When AgCsS3 (No. 15) (biaxial ε∥ = +2%, (001) plane) is calculated with PET-OMat-S (machine-learned potential), the volume is 31.7 A^3/atom.